First-principles data

Ge2SSe, two-dimensional structure, -1% in-plane biaxial strain by WC (remark: doubtful) -> conduction-band effective mass 0.17 m0